{"compound": "Mg4MnPd5", "space_group": "P4/mmm, no. 123", "method": "MS-B86bl", "remark": "not the ground state; doubtful: it includes the strain energy of another functional's geometry", "ΔEf [eV/atom]": -0.67}
{"compound": "LaCuV2O7Cl", "space_group": "P4/mmm, no. 123", "method": "r²SCAN", "ΔEf [eV/atom]": -2.45}
{"compound": "ZnLa2C2", "space_group": "I4/mmm", "method": "r²SCAN", "ΔEf [eV/atom]": -0.18}
{"compound": "Rb2LiCrH6", "space_group": "P-3m1, no. 164", "method": "MACE-MPA-0 (machine-learned potential)", "ΔEf [eV/atom]": -0.26}